Calculated properties

compound	space group	functional	unscreened plasma energy of free electrons [eV]	least unscreened plasma energy over polarisations [eV]	lowest plasmon [eV]	plasmonic quality −ε1/ε2 at 633 nm	sunlight absorbed by an opaque piece [%]	daylight through a 10 nm film [%]
La2Mg5	Ibam, No. 72	DFT-r2SCAN	1.87	1.78	10.49	0.44	39	27